Computed values

| formula | symmetry | case | functional | remark | result |
|---|---|---|---|---|---|
| Sn3GeS8 | #10 | 2D form, 2 layers | PBE+D3(BJ) | - | harmonic average of the effective mass of holes over crystal directions 0.410 m₀ |
| PdPtSe2S2 | #2 | - | DFT (r2SCAN) | - | harmonic average of the effective mass of holes over crystal directions 0.707 m₀ |
| SnSi5Ge6 | #6 | - | DFT-PBE | doubtful: the gap is so narrow that the bands may be inverted | harmonic average of the effective mass of holes over crystal directions 0.127 m₀ |
| Sr3Zr2SnO9 | #65 | - | DFT (r2SCAN) | doubtful | harmonic average of the effective mass of holes over crystal directions 1.227 m₀ |
| Ca3ZnF8 | Pm-3m | - | DFT-PBEsol | - | harmonic average of the effective mass of holes over crystal directions 2.919 m₀; highest zone-center phonon frequency of the computed cell 410.3 cm⁻¹ |
| CdSnO3 | #155 | - | AM05 | doubtful: the gap is so narrow that the bands may be inverted | harmonic average of the effective mass of holes over crystal directions 1.686 m₀ |
| ZrTi3S4O4 | #8 | - | revPBE | - | harmonic average of the effective mass of holes over crystal directions 2.250 m₀ |
| BiSb3Se2Te4 | Cm | sheet, 1 layer | PBE+D3(BJ) | doubtful | harmonic average of the effective mass of holes over crystal directions 0.235 m₀ |
| LaSbO4 | #60 | - | DFT-PBEsol | - | harmonic average of the effective mass of holes over crystal directions 1.316 m₀ |
| LuNbO4 | #13 | - | DFT-PBEsol | - | harmonic average of the effective mass of holes over crystal directions 1.656 m₀ |
| Pb5S4Se | #12 | - | DFT-PBE | doubtful | harmonic average of the effective mass of holes over crystal directions 0.136 m₀ |
| InGaTe5 | #82 | - | vdW-DF-C09 | - | harmonic average of the effective mass of holes over crystal directions 0.268 m₀; G_Hill 16.52 GPa; Hill-averaged Young's modulus 41.24 GPa; highest zone-center phonon frequency of the computed cell 207.4 cm⁻¹; alloy formation enthalpy from the I4/m parent compounds Ga2Te5 and In2Te5 4.080 meV per atom; VRH Poisson's ratio 0.248 |
| In3GaSe4 | #6 | 2D form, 2 layers | r²SCAN+D3(BJ) | - | harmonic average of the effective mass of holes over crystal directions 2.416 m₀ |
| LiGaS2 | #122 | - | WC | - | harmonic average of the effective mass of holes over crystal directions 0.561 m₀ |
| In3GaTeSe3 | #8 | - | PBE+D3 | doubtful: the gap is so narrow that the bands may be inverted | harmonic average of the effective mass of holes over crystal directions 0.108 m₀ |
| WS2 | #194 | 2D form, 2 layers | GLLB-SC | - | harmonic average of the effective mass of holes over crystal directions 0.880 m₀ |
| Cu4InGaAl2O8 | #10 | - | DFT (r2SCAN) | doubtful | harmonic average of the effective mass of holes over crystal directions 3.784 m₀ |
| GeSnSi4N8 | #6 | - | WC | - | harmonic average of the effective mass of holes over crystal directions 1.353 m₀ |
| cubic perovskite BiAlO3 | - | - | DFT-PBEsol | doubtful | harmonic average of the effective mass of holes over crystal directions 1.211 m₀ |
| Ga8AlInAs10 | #81 | - | PBE+D3(BJ) | - | harmonic average of the effective mass of holes over crystal directions 0.068 m₀ |
| SnSSe | #156 | 2D form, 2 layers | DFT (LDA) | - | harmonic average of the effective mass of holes over crystal directions 0.405 m₀ |
| Mo3S4Te2 | #8 | - | PBE+D3(BJ) | - | harmonic average of the effective mass of holes over crystal directions 0.906 m₀ |
| In3AlGa2N6 | #157 | - | AM05 | - | harmonic average of the effective mass of holes over crystal directions 0.282 m₀ |
| As4SeS5 | - | sheet | revTPSS | - | harmonic average of the effective mass of holes over crystal directions 0.526 m₀ |